{"formula": "rock-salt GaN doped with 8.33 at.% Yb (cation basis)", "case": "zero external stress, random alloy modelled by one Ga44Yb4N48 SQS", "xc": "DFT-r2SCAN", "remark": "not checked against measurements", "lattice constant a [Å]": 4.279}
{"formula": "Mg-Si co-doped wurtzite AlN with 8.33% Mg and 8.33% Si on the cation sites", "case": "film orientation (0001), +2% biaxial strain, Al40Mg4Si4N48 simulation cell, one quasi-random structure", "xc": "DFT-PBEsol", "remark": "not checked against measurements", "lattice constant a [Å]": 3.181, "lattice constant c [Å]": 4.926}